Calculated properties

Calculations on Rb3SiH7 [P4/mbm] (on the lattice of K3SiH7) with DFT (r2SCAN) yield an electron effective mass of 0.59 m_e. Calculations on Sn2HfCl8 [C2/m] with vdW-DF2 (remark: doubtful) yield an electron effective mass of 0.77 m_e. With PBEsol+D3, we obtain for In2Al4PSb5 [Cm] an electron effective mass of 0.07 m_e. With DFT (r2SCAN), we obtain for Sc6InGaAl4N12 [Cm] (remark: doubtful: two programs disagree under PBEsol) an electron effective mass of 1.21 m_e.